Calculated properties

Within r2SCAN+rVV10, the band of the symmetric Al-C stretch of CH3 bonded to Al (mixed with the rock of CH3 bonded to Al; one mode per cell) at the reacting site after the step O-H* + AlMe3 → O-AlMe2* + CH4 on a-InGaZnO4 surface at a coverage of 6.9 OH/nm² (1.2 nm² surface cell) (remark: not checked against measurements; one small patch, and a learned potential made the glass; the product may have lower forms) is found to have an infrared intensity (per cell, field normal to the surface) of 1.2 km/mol. The band of the torsion of NH2 bonded to Hf (mixed with the wag of NH2 bonded to Hf; one mode per cell) at the reacting site before the step N-HfCl(NH2)2* + NH3 → N-Hf(NH2)3* + HCl (earlier: HfCl4 binds at N-H and loses Cl as HCl, then NH3 replaces the grafted group's Cl with NH2, releasing HCl (twice)) on (0001) surface of β-Si3N4 bearing 6.0 NH2 and 6.0 NH per square nanometer (1.5 nm² surface cell) was studied in DFT (PBEsol) (remark: not checked against measurements; less sure, as it couples to atoms that were held; rough, from few k-points), where its infrared intensity (per cell, summed over both in-plane directions) equals 6.4 km/mol. Within r2SCAN+rVV10, the band of the antisymmetric deformation of CH3 bonded to Si (4 modes per cell) at the reacting site before the step O-H* + SiMe3(NMe2) → O-SiMe3* + HNMe2 on α-cristobalite SiO2(101) surface with 2.4 trimethylsiloxy and 2.4 OH groups per nm² (1.6 nm² surface cell) (remark: not checked against measurements; one of several forms of this termination) is found to have an infrared intensity (per cell, field normal to the surface) of 3.2 km/mol. Within rev-vdW-DF2, the band of the bend of CH bonded to two C and O (the higher in wavenumber of 2 such; one mode per cell) at the reacting site after the step AlMe2(OiPr) → AlMe(OiPr)* + Me* on bare molybdenum (110) substrate (1.1 nm² surface cell) (remark: not checked against measurements; the product may have lower forms) is found to have an infrared intensity (per cell, field normal to the surface) of 4.4 km/mol. Within DFT (PBEsol), the band of the antisymmetric deformation of SiH3 bonded to Si (4 modes per cell) at the reacting site after the step Si2H6(g) → SiH3* + SiH3* (at two neighbouring top atoms (bare Si and bare Si)) on Si(111) slab with H atoms on the remaining surface sites (1.2 nm² surface cell) (remark: not checked against measurements; the product may have lower forms; rough, from few k-points) is found to have an infrared intensity (per cell, summed over both in-plane directions) of 280 km/mol. Within DFT (PBEsol), the band of the O-H stretch of OH bonded to Si (2 modes per cell) at the reacting site before the step O-H* + Hf(NMe2)4 → O-Hf(NMe2)3* + HNMe2 on Si0.5Ge0.5(100) bearing OH at the Si end and H at the Ge end of each dimer, zigzagging along the dimer row (1.2 nm² surface cell) (remark: not checked against measurements; one random arrangement of the alloy; rough, from few k-points) is found to have an infrared intensity (per cell, summed over both in-plane directions) of 130 km/mol. Within rev-vdW-DF2, the band of the Al-N stretch of NH2 bonded to Al (the higher in wavenumber of 2 such; one mode per cell) at the reacting site before the step N-H* + MoO2Cl2 → N-MoO2Cl* + HCl on AlN(10-10) with NH2 and H coadsorbed one per site on all first-layer Al and N atoms respectively (0.9 nm² surface cell) (remark: not checked against measurements; less sure, as it couples to atoms that were held) is found to have an infrared intensity (per cell, field normal to the surface) of 41 km/mol. Within DFT (PBEsol), the band of the antisymmetric deformation of CH3 bonded to N (8 modes per cell) at the reacting site after the step SiMe2(NMe2)2 → SiMe2(NMe2)* + NMe2* on bare (-111) surface of monoclinic HfO2 (1.3 nm² surface cell) (remark: not checked against measurements; the product may have lower forms) is found to have an infrared intensity (per cell, field normal to the surface) of 16 km/mol. The band of the bend of OH bonded to Si (9 modes per cell) at the reacting site before the step O-H* + MoO2Cl2 → O-MoO2Cl* + HCl on OH-terminated 4H-SiC(0001) (one OH per surface Si atom) (1.0 nm² surface cell) was studied in rev-vdW-DF2 (remark: not checked against measurements; an idealized termination), where its infrared intensity (per cell, field normal to the surface) equals 270 km/mol. The band of the skeletal bend at N bonded to two C, Ru and Ti (2 modes per cell) at the reacting site after the step Ti(NMe2)4 → Ti(NMe2)3* + NMe2* on bare ruthenium (0001) substrate (1.0 nm² surface cell) was studied in rev-vdW-DF2 (remark: not checked against measurements; the product may have lower forms), where its infrared intensity (per cell, field normal to the surface) equals 0.7 km/mol. Within r2SCAN+rVV10, the band of the C-H stretch of CH2 bonded to C and N (the lower in wavenumber of 2 such; one mode per cell) at the reacting site after the step Ge-H* + Hf(NEtMe)4 → Ge-NEtMe* + HfH(NEtMe)3 on H-saturated Ge(100)-2×1 (two H per dimer, one on each Ge) (1.3 nm² surface cell) (remark: not checked against measurements; the product may have lower forms) is found to have an infrared intensity (per cell, field normal to the surface) of 1.2 km/mol. Within DFT (PBEsol), the band of the antisymmetric Si-C stretch of CH3 bonded to Si (mixed with the Al-O stretch of OH bonded to two Al; rock of CH3 bonded to Si; 2 modes per cell) at the reacting site before the step O-SiMe3* + TiCl4 → O-TiCl3* + SiMe3Cl (earlier: SiMe3(NMe2) binds at O-H and loses NMe2 as HNMe2) on hydroxylated (0001) surface of α-Al2O3 at a bridging OH coverage of 15.3 nm⁻² (1.4 nm² surface cell) (remark: not checked against measurements; rough, from few k-points) is found to have an infrared intensity (per cell, summed over both in-plane directions) of 75 km/mol. The band of the C-C stretch of CH bonded to two C and Ir (mixed with the bend of CH bonded to two C and Ir; the 2nd highest in wavenumber of 3 such; one mode per cell) at the reacting site after the step RuCp2 → Ru(C5H5)* + C5H5* on bare iridium (111) substrate (1.0 nm² surface cell) was studied in rev-vdW-DF2 (remark: not checked against measurements; the product may have lower forms), where its infrared intensity (per cell, field normal to the surface) equals 0.0 km/mol.